Computed values

Within HISS, thallium incorporated on the silicon sublattice (TlSi) in a sheet of ScSiSe₃ (1 out of 8) is found to have an ionization potential (IP) of 6.5 eV. An isolated sheet of ZnPSeS₂ (C2/m, monoclinic) (2-layer) was studied in r2SCAN+D4, where its ionization potential (IP) equals 6.1 eV.